DFT results

At the r2SCAN level, tetragonal MoSi$_{2}$ [I4/mmm] (C11b structure, uniaxial tension along [101], all other stress components relaxed) shows a d(Mo–Si) of the most stretched bond at tensile strain ε = 0% of 2.621 Å, a d(Mo–Si) of the most stretched bond at tensile strain ε = 1% of 2.645 Å, a d(Mo–Si) of the most stretched bond at tensile strain ε = 2.5% of 2.680 Å, a d(Mo–Si) of the most stretched bond at tensile strain ε = 5% of 2.744 Å, a d(Mo–Si) of the most stretched bond at tensile strain ε = 7.5% of 2.812 Å and a d(Mo–Si) of the most stretched bond at tensile strain ε = 10% of 2.885 Å.